Calculated properties

PBEsol+DMFT gives Hf6VSb2 (hafnium vanadium antimonide) (P-62m) (+1.8% shear, axes [1-100] and [0001]) a largest lasting magnetic moment of any d shell in the paramagnetic regime of 0.272 μ_B, a maximum instantaneous local moment of a d shell of 1.889 μ_B and an effective mass enhancement of 1.070.
PBEsol+DMFT gives intermetallic SrNi2Sn2 (I4/mmm) a largest lasting magnetic moment of any d shell in the paramagnetic regime of 0.066 μ_B, a maximum instantaneous local moment of a d shell of 0.947 μ_B and an effective mass enhancement of 1.243.